Q: What does DFT (r2SCAN) give for the Σ9 (111)/(-1-15)[1-10] asymmetric tilt grain boundary in diamond-cubic Si?
A: The r_min(Si–Si) is 2.31 Å.

Q: What does DFT (r2SCAN) give for the (221) symmetric tilt boundary with tilt axis [1-10] in C11b WSi2?
A: The min. Si-Si interatomic distance, d_min is 2.34 Å, the nearest-neighbour Si–W spacing (minimum) is 2.41 Å and the min. W-W interatomic distance, d_min is 2.96 Å.

Task: estimate the DFT (r2SCAN) result for CoSi2 [Fm-3m] (fluorite-type structure, under a constant hydrostatic pressure of 8 GPa, in tension along [111], other stresses relaxed, stress and strain counted from the hydrostatic state) (remark: the structure may change to another form before the highest stress; past the first instability in r2SCAN).
Answer: smallest silicon–silicon separation at maximum stress between atoms that were neighbours at zero strain 2.48 Å, longest Si–Si bond length at peak stress (bonds as defined in the unstrained crystal) 3.22 Å, shortest Co–Si bond length at peak stress among bonds present in the unstrained crystal 2.35 Å and d_max(Co–Si) at peak stress over pairs that are neighbors at zero strain 2.75 Å

Q: What does DFT (r2SCAN) give for TiSi2 (C54) (121) twin boundary (cell axes named in order of increasing length, a, b, c)?
A: The min. Si-Si interatomic distance, d_min is 2.34 Å, the nearest-neighbour Si–Ti spacing (minimum) is 2.43 Å and the min. Ti-Ti interatomic distance, d_min is 2.94 Å.

Q: What does ωB97X-D3(BJ) give for gaseous Si5H12⁻ (doublet, anion of: neopentasilane)?
A: The shortest Si-Si distance (center to ligand) is 2.318 Å, the longest Si-Si distance (center to ligand) is 2.445 Å, the smallest Si-Si-Si angle (at the central atom) is 95 degrees and the largest Si-Si-Si angle (at the central atom) is 159 degrees.